NiSe2 (P-3m1) | PET-OMat-S (machine-learned potential) (remark: doubtful: it includes the strain energy of another functional's geometry) | energy relative to the pyrite structure -49.13 meV/atom